Computed values

r²SCAN + one-dimensional multiphonon theory with HSE06 coupling gives interstitial C in zinc-blende SiGe (space group F-43m) (an ordered alloy, net spin 1 μB at charge +1 and 0 μB at charge 0) (remark: from an extrapolated curve; such values missed their lab check badly, and real capture can be far faster) a direct non-radiative multiphonon capture cross-section for holes at 300 K, defect initially in charge state 0 of 1.1e-14 cm².

HSE06 + one-dimensional multiphonon theory gives Re on Ga's site in wurtzite GaN (space group P63mc) (net spin 1 μB at charge +3 and 2 μB at charge +2) (remark: other routes probably dominate; the repulsion is overstated; such values missed their lab check badly, and real capture can be far faster) a direct non-radiative multiphonon capture cross-section for holes at 300 K, defect initially in charge state +2 of 1.7e-22 cm², a direct non-radiative multiphonon capture cross-section for holes at 150 K, defect initially in charge state +2 of 1e-23 cm², a direct non-radiative multiphonon capture cross-section for holes at 450 K, defect initially in charge state +2 of 5.7e-22 cm², a hole capture coefficient Cp at 300 K by direct multiphonon capture, initial charge state +2 of 1.7e-15 cm³/s and a local Arrhenius activation energy of the cross-section for capturing a hole at charge +2, near 300 K of 0.09 eV.

HSE06 + one-dimensional multiphonon theory gives Sb on Si's site next to interstitial H in diamond cubic Si (space group Fd-3m) (net spin 0 μB at charge +2 and 1 μB at charge +1) (remark: one charge is never the lowest (negative U); the pair isn't bound at some charges; from an extrapolated curve; other routes probably dominate; such values missed their lab check badly, and real capture can be far faster) an electron trapping cross-section at 300 K, direct multiphonon mechanism, trap charge +2 before capture of 2.6e-18 cm², an electron trapping cross-section at 150 K, direct multiphonon mechanism, trap charge +2 before capture of 5.3e-20 cm², an electron trapping cross-section at 450 K, direct multiphonon mechanism, trap charge +2 before capture of 3.6e-17 cm², an electron capture coefficient Cn at 300 K by direct multiphonon capture, initial charge state +2 of 5.3e-11 cm³/s and a thermal activation energy of σn near 300 K, electron capture at q = +2 of 0.17 eV.

r²SCAN + one-dimensional multiphonon theory with HSE06 coupling gives a Tc atom occupying a Hf lattice site in monoclinic HfO2 (space group P21/c) (N↑ − N↓ equivalent to 1 μB at q = +2 and 2 μB at q = +1) (remark: the host also self-traps holes; such values missed their lab check badly, and real capture can be far faster) a direct non-radiative multiphonon capture cross-section for holes at 300 K, defect initially in charge state +1 of 6.3e-19 cm².

r²SCAN + one-dimensional multiphonon theory with HSE06 coupling gives the titanium–vacancy complex (Ti_Si–V_C) in 4H-SiC (space group P6₃mc, hexagonal) (at the h site of C and the k site of Si, spin moment 1 μB in charge state +1 and 0 μB in charge state 0) (remark: the spin is unsure; a lower electronic state was found; from an extrapolated curve; other routes probably dominate; such values missed their lab check badly, and real capture can be far faster) an electron trapping cross-section at 300 K, direct multiphonon mechanism, trap charge +1 before capture of 1.1e-19 cm².

r²SCAN + one-dimensional multiphonon theory with HSE06 coupling predicts that As on Si's site next to a vacancy of O in alpha-quartz SiO2 (space group P3221) (net spin 0 μB at charge +1 and 1 μB at charge 0, in a metastable form at charge 0) (remark: one vibration describes it poorly; such values missed their lab check badly, and real capture can be far faster) has a direct non-radiative multiphonon capture cross-section for holes at 300 K, defect initially in charge state 0 of 3.7e-20 cm².

r²SCAN + one-dimensional multiphonon theory with HSE06 coupling predicts that a substitutional antimony impurity at the nitrogen site (Sb_N) in β-Si₃N₄ (N site with Si coordination number 3 and average bond distance 1.74 Å, supercell moment 1 μB for charge -1, 0 μB for charge -2, metastable atomic arrangement for charge -2) (remark: it has rearranged away from the named sites; one charge is never the lowest (negative U); such values missed their lab check badly, and real capture can be far faster) has an electron trapping cross-section at 300 K, direct multiphonon mechanism, trap charge -1 before capture of 4.5e-17 cm².

HISS + one-dimensional multiphonon theory with HSE06 coupling gives the nitrogen interstitial (Nᵢ) in wurtzite ZnO (overall spin moment 0 μB when the defect charge is +3, 1 μB when it is +2) (remark: the same atoms are lower as another defect; one charge is never the lowest (negative U); from an extrapolated curve; other routes probably dominate; such values missed their lab check badly, and real capture can be far faster) an electron trapping cross-section at 300 K, direct multiphonon mechanism, trap charge +3 before capture of 1.3e-17 cm².

HISS + one-dimensional multiphonon theory with HSE06 coupling gives the lithium–vacancy complex (Li_Zn–V_In) in indium gallium zinc oxide InGaZnO₄ (space group P2/m, monoclinic) (cations ordered, In site, first shell of 6 O with mean distance 2.19 Å, m_tot = 2 μB at q = -2 and 1 μB at q = -3) (remark: one charge is never the lowest (negative U); the pair isn't bound at some charges; from an extrapolated curve; near or past the s-wave limit, so it only shows fast capture; such values missed their lab check badly, and real capture can be far faster) a direct non-radiative multiphonon capture cross-section for holes at 300 K, defect initially in charge state -3 of 8.7e-15 cm².

DD-r²SCAN + one-dimensional multiphonon theory with HSE06 coupling gives a lanthanum monovacancy (V_La) in A-La₂O₃ (total magnetization (μB): 0 for q = -1, 1 for q = -2, metastable minimum for q = -2) (remark: a lower electronic state was found; one charge is never the lowest (negative U); the carrier changes its orbital on the way; one vibration describes it poorly; the host also self-traps holes; other routes probably dominate; near or past the s-wave limit, so it only shows fast capture; such values missed their lab check badly, and real capture can be far faster) a direct non-radiative multiphonon capture cross-section for holes at 300 K, defect initially in charge state -2 of 1.9e-14 cm².

r²SCAN + one-dimensional multiphonon theory with HSE06 coupling gives a substitutional iridium impurity at the gallium site (Ir_Ga) in CuAu-I ordered In₀.₅Ga₀.₅As (space group P-4m2, tetragonal) (overall spin moment 1 μB when the defect charge is +1, 2 μB when it is 0) (remark: the spin is unsure; one charge would lose its carrier to a band; other routes probably dominate; such values missed their lab check badly, and real capture can be far faster) an electron trapping cross-section at 300 K, direct multiphonon mechanism, trap charge +1 before capture of 9.9e-23 cm².

HISS + one-dimensional multiphonon theory with HSE06 coupling predicts that a gallium monovacancy (V_Ga) in zinc-blende GaAs (overall spin moment 3 μB when the defect charge is 0, 2 μB when it is -1) (remark: the spin is unsure; from an extrapolated curve; near or past the s-wave limit, so it only shows fast capture; such values missed their lab check badly, and real capture can be far faster) has a direct non-radiative multiphonon capture cross-section for holes at 300 K, defect initially in charge state -1 of 3.1e-13 cm².

HISS + one-dimensional multiphonon theory with HSE06 coupling predicts that a substitutional ruthenium impurity at the zirconium site (Ru_Zr) in monoclinic ZrO₂ (overall spin moment 1 μB when the defect charge is -1, 0 μB when it is -2) (remark: depends on where the coupling is taken; such values missed their lab check badly, and real capture can be far faster) has an electron trapping cross-section at 300 K, direct multiphonon mechanism, trap charge -1 before capture of 4.1e-21 cm².